First-principles data

14H-SiC [P3m1], +3% biaxial strain in the (0001) plane by GGA-PBE (remark: doubtful: the result may have an error that comes from the set-up or the analysis) => CBM effective mass 0.45 m₀ [expt.: unstrained SiC (α, wurtzite, P63mc): electron mass 0.6 m_e]
Ti2BiKO6 [P4/mmm], 5 GPa by r²SCAN => CBM effective mass 0.73 m₀
orthorhombic ZnSiN2 [Pna21], +0.5% biaxial strain in the (001) plane by GGA-PBEsol => CBM effective mass 0.33 m₀
ScGaMgO4 [Imma] by GGA-PBEsol => CBM effective mass 0.34 m₀
Y2Sc2InN5 [R3m], -0.75% uniaxial strain along [0001] by GGA-PBEsol => CBM effective mass 0.34 m₀
PtNa2H4 [I4/mmm] by GGA-PBEsol => CBM effective mass 0.52 m₀
ordered Zn2Ge0.5Si0.5O4 [P3m1] by LDA => CBM effective mass 0.29 m₀
Zn2CdTe3 [P3m1], -1% strain applied along the [1-100] axis by LDA => CBM effective mass 0.07 m₀
Zr3SiO8 [P2/m] by GGA-PBEsol => CBM effective mass 0.68 m₀
TiK2As2 [Ibam] by rev-vdW-DF2 => CBM effective mass 1.76 m₀
AlGa3O6 [Cm] by PBE+D3(BJ) => CBM effective mass 0.28 m₀
NaBiTe2 [R3m] by GGA-PBE => CBM effective mass 0.37 m₀
BiLi6NaO6 [R-3m] by revPBE+D3(BJ) => CBM effective mass 0.48 m₀
ordered Sn0.5Si0.5O2 [Pmmm] by GGA-PBE => CBM effective mass 0.25 m₀
Ti2ZrPb3O9 [Pm] by r²SCAN (remark: doubtful) => CBM effective mass 1.06 m₀
SnMgS3 [P1] by mBJ => CBM effective mass 1.22 m₀
Na3Cl2I [P-3m1] by LDA => CBM effective mass 0.35 m₀
Zr2HfO6 [Immm], 12 GPa by GGA-PBEsol => CBM effective mass 0.75 m₀
Ga7AlP3As5 [Pm] by GGA-PBEsol => CBM effective mass 0.07 m₀
Cu2AlGaO4 [P312] by vdW-DF-C09 => CBM effective mass 0.53 m₀
ordered K0.5Li0.5CuTe [P-3m1] by LDA (remark: doubtful) => CBM effective mass 0.12 m₀
Ge2ZrSnO6 [R3m], biaxial ε∥ = +1%, (10-10) plane by LAK => CBM effective mass 0.75 m₀
Al2InYO6 [Cm] by GGA-PBE => CBM effective mass 0.36 m₀
Sn4PbS5 [I4/mmm] by vdW-DF (remark: doubtful: the gap is so narrow that the bands may be inverted) => CBM effective mass 0.14 m₀
ordered Si0.5Ge0.5 [P2_1/m], biaxial ε∥ = +2%, (001) plane by GGA-PBE (remark: doubtful: the gap is so narrow that the bands may be inverted) => CBM effective mass 0.14 m₀
B3N2P [Cm], +1.2% uniaxial strain along [010] by LDA => CBM effective mass 0.47 m₀
rutile TiO2, biaxial ε∥ = -3%, (001) plane by GGA-PBEsol (remark: doubtful) => CBM effective mass 0.82 m₀ [expt.: unstrained TiO2 (anatase, I41/amd): electron mass 1 m_e (smallest effective mass, slightly oxygen-deficient)]
AlScYN3 [P3m1] by optB88-vdW => CBM effective mass 0.30 m₀
ordered Ca0.5Sr0.5SnO3 [P4/mmm] by mBJ => CBM effective mass 0.27 m₀
TlCsF2 [P4/mmm] by mBJ => CBM effective mass 0.50 m₀
BaCd2P2 [P-3m1], +1% biaxial strain in the (11-20) plane by PW91 (remark: doubtful) => CBM effective mass 0.09 m₀
ZrBa2GeO6 [Amm2] by LDA => CBM effective mass 0.35 m₀